Calculated properties

Calculations on a Te_Se center in zincblende CdSe [F4̄3m] (1 in 16) with PBEsol yield a lattice constant a of 6.115 Å, an average nearest-neighbor distance at the 4-coordinate dopant site of 2.779 Å and a volume change per atom of 1.248 %.
With PBEsol, we obtain for a trigonal ordered Cd₀.₂₅Hg₀.₂₅Zn₀.₅S(112̄0) slab [P3m1] (9.8 Å film) a calculated bandgap of 1.55 eV.
With PBE, we obtain for Mo substituting for Ta in TiTaAl2 [Pmmm] (1 in 8) a density of electronic states g(E) within roughly 0.4 eV on either side of the Fermi level of 0.634 states/eV per atom.
With PBE+D3(BJ), we obtain for the (0001) surface of Li3Bi [P63/mmc] (12.8 Å film) a CBM depth below vacuum of 1.99 eV.
Calculations on orthorhombic SrZrTe₆ [Amm2] with PBE+D3(BJ) yield a ΔEf of -0.71 eV per atom.
Calculations on a tetragonal Ni₂Cu(100) slab [I4/mmm] (6.2 Å film) with PBEsol yield a density of electronic states g(E) within roughly 0.2 eV on either side of the Fermi level of 1.447 states/eV per atom, a spin polarisation near the Fermi level of -71.05 % and a largest atomic spin magnetic moment of 0.680 μ_B.
With vdW-DF2, we obtain for a tetragonal Ba₃In₂O₆(101) slab [I4/mmm] (8.2 Å film) a CBM depth below vacuum of 3.50 eV.
Calculations on orthorhombic Hf₃SnSi₂Ge₂O₁₆ [Pmm2] with vdW-DF-cx yield a directional harmonic mean hole mass ⟨1/mh*⟩⁻¹ of 1.569 mₑ.
With PBE, we obtain for a neutral H vacancy (next to 1 Ca, 1 H and 2 Mg) in CaMg3H8 [Immm] (24-atom cell) a cell spin magnetic moment of 1 μ_B and a largest atomic spin magnetic moment of 0.404 μ_B.
With PBEsol, we obtain for tetragonal La₃In₄Cl [I4/mcm] an atomic volume of 27.1 Å^3/atom.
Calculations on rhombohedral ordered Mg₀.₂₅Cd₀.₂₅Zn₀.₅S [R3m] with HSE06 yield a calculated Eg^dir of 2.857 eV.
With LDA, we obtain for trigonal TaMoS₂Te₂ [P3m1] (remark: doubtful) a density of electronic states g(E) within roughly 0.4 eV on either side of the Fermi level of 0.455 states/eV per atom.